{"formula": "cubic HfRu (100)/orthorhombic Ag₂BaSnS₄ (001) Schottky contact, coincidence cell 3", "xc": "r²SCAN+rVV10 with HSE06 band edges", "remark": "this method failed a lab check: a barrier's change between two metals on one substrate", "Schottky barrier to the conduction band [eV]": 0.918, "Schottky barrier to the valence band [eV]": 0.402}
{"formula": "Pna21 MgSiN2(100) on Pm-3m Ca3BiN(100)", "xc": "r²SCAN+rVV10", "separation work [J m⁻²]": 1.59, "d_min (film–substrate) [Å]": 1.73, "interface dipole [eV]": 0.622}
{"formula": "Na (110) on Sr-terminated SrHfO₃ (101) (orthorhombic perovskite structure)", "xc": "r²SCAN+rVV10", "interlayer distance at the interface [Å]": 2.72}
{"formula": "GaGeTe/WSeTe heterobilayer", "xc": "r²SCAN+rVV10 with HSE06 band edges", "remark": "this method failed a lab check: barrier for holes", "valence band offset ΔE_v (positive if lower in GaGeTe) [eV]": 0.635}